Calculated properties

[r2SCAN+rVV10] HgIF (P21/m): formation energy per atom = -1.0 eV/atom
[DFT-r2SCAN] CuCrIrO6 (P-31c, No. 163): formation energy per atom = -1.1 eV/atom
[DFT-r2SCAN] Ca3Au2Al3 (Pnma): formation energy per atom = -0.6 eV/atom
[r2SCAN+rVV10] Sc2H2BrCl3 (P3m1): formation energy per atom = -1.8 eV/atom
[DFT-r2SCAN] ScZr2Ni3Al3 (Amm2, No. 38): formation energy per atom = -0.7 eV/atom
[DFT-r2SCAN] Ti4Nb2Mn (C2/m, No. 12): formation energy per atom = 0.0 eV/atom
[DFT-r2SCAN] Ca2FeB10 (Pbam): formation energy per atom = -0.4 eV/atom
[DFT-r2SCAN] SrTl (Pm-3m, No. 221): formation energy per atom = -0.5 eV/atom
[r2SCAN+rVV10] Fr2YInBr6 (Fm-3m, No. 225): formation energy per atom = -1.8 eV/atom
[r2SCAN+rVV10] LiNp2I8 (P-1, No. 2): formation energy per atom = -1.2 eV/atom
[r2SCAN+rVV10] BaTa3Se6 (P6_3/mcm, No. 193): formation energy per atom = -1.2 eV/atom
[r2SCAN+U] K2TlNpCl6 (P2_1/c, No. 14): formation energy per atom = -2.1 eV/atom
[DFT-r2SCAN] (H3O)Zr2(PO4)3 (C2, No. 5): formation energy per atom = -2.5 eV/atom
[DFT-r2SCAN] PuHO (P4/nmm): formation energy per atom = -2.2 eV/atom
[DFT-r2SCAN] Ti5In2 (C2/m, No. 12): formation energy per atom = -0.2 eV/atom
[DFT-r2SCAN] Sc12Ni6Cu (Im-3): formation energy per atom = -0.3 eV/atom